Computed values

Calculations on a vacant boron site in hexagonal boron nitride (at the measured lattice, charge -1, spin 1, about D3h symmetry, nucleus: B with 3 N at 1.43 to 1.45 Å, 3.81 Å from the atom with the most spin, mean of 3 alike) with HSE06 (remark: in a test radical the isotropic part was over 25% off the all-electron value) yield a smallest-magnitude principal value of the ¹¹B hyperfine tensor of -0.21 MHz, a principal ¹¹B hyperfine coupling constant with the second-largest absolute value of -0.90 MHz, a largest-magnitude principal value of A(¹¹B) of -1.18 MHz and a part of the ¹¹B hyperfine constant a_iso due to core-electron spin polarization of 0.09 MHz.